With r2SCAN, we obtain for Np2C3 (I-43d) a plasma frequency of 1.12 eV, an rms Fermi velocity ⟨v_F²⟩^(1/2) of 1.29 ×10⁵ m/s and a λ × ρ0 of 53.2 ×10⁻¹⁶ Ω m².
With r2SCAN, we obtain for PdRhCr4 (F-43m) a plasma frequency of 2.30 eV, an rms Fermi velocity ⟨v_F²⟩^(1/2) of 1.87 ×10⁵ m/s and a λ × ρ0 of 19.0 ×10⁻¹⁶ Ω m².
Calculations on AuCu3-type Sn3Pr with r2SCAN yield a plasma frequency of 7.30 eV, an rms Fermi velocity ⟨v_F²⟩^(1/2) of 10.1 ×10⁵ m/s and a λ × ρ0 of 10.0 ×10⁻¹⁶ Ω m².
With r2SCAN+U, we obtain for FeK3Te2O9 (P-3m1) a plasma frequency of 0.64 eV, an rms Fermi velocity ⟨v_F²⟩^(1/2) of 2.48 ×10⁵ m/s, a λ × ρ0 of 446 ×10⁻¹⁶ Ω m², a smallest intraband plasma frequency of 0.61 eV, a highest plasma frequency ωp in any direction of 0.66 eV and a product of resistivity and electron mean free path along the most favourable axis of 437 ×10⁻¹⁶ Ω m².
Calculations on NiSbTe (P2_1/c) with r2SCAN yield a plasma frequency of 3.90 eV, an rms Fermi velocity ⟨v_F²⟩^(1/2) of 4.80 ×10⁵ m/s, a λ × ρ0 of 16.5 ×10⁻¹⁶ Ω m², a smallest intraband plasma frequency of 3.43 eV, a highest plasma frequency ωp in any direction of 4.24 eV and a product of resistivity and electron mean free path along the most favourable axis of 14.2 ×10⁻¹⁶ Ω m².
Calculations on Ti5InSe8 (C2/m) with r2SCAN yield a plasma frequency of 1.35 eV, an rms Fermi velocity ⟨v_F²⟩^(1/2) of 2.16 ×10⁵ m/s, a λ × ρ0 of 64.5 ×10⁻¹⁶ Ω m², a smallest intraband plasma frequency of 0.62 eV, a highest plasma frequency ωp in any direction of 2.07 eV and a product of resistivity and electron mean free path along the most favourable axis of 29.9 ×10⁻¹⁶ Ω m².
With r2SCAN, we obtain for OsYbB2 (Pnma) a plasma frequency of 0.50 eV, an rms Fermi velocity ⟨v_F²⟩^(1/2) of 1.07 ×10⁵ m/s, a λ × ρ0 of 237 ×10⁻¹⁶ Ω m², a smallest intraband plasma frequency of 0.42 eV, a highest plasma frequency ωp in any direction of 0.58 eV and a product of resistivity and electron mean free path along the most favourable axis of 192 ×10⁻¹⁶ Ω m².
Calculations on Cu4CaAs3 (P4/mmm) with r2SCAN yield a plasma frequency of 3.88 eV, an rms Fermi velocity ⟨v_F²⟩^(1/2) of 6.16 ×10⁵ m/s, a λ × ρ0 of 21.1 ×10⁻¹⁶ Ω m², a smallest intraband plasma frequency of 3.84 eV, a highest plasma frequency ωp in any direction of 3.98 eV and a product of resistivity and electron mean free path along the most favourable axis of 19.8 ×10⁻¹⁶ Ω m².